Simulation summary

- hexagonal RuBa₃N₃ (space group P6₃/m): r2SCAN+SOC density of states within about 0.4 eV of the Fermi level 0.718 states/eV per atom
- (010) orthorhombic Ir₂CaB₂ surface (space group Fddd), 4.6 Å thin film: DFT-LDA work function 4.6 eV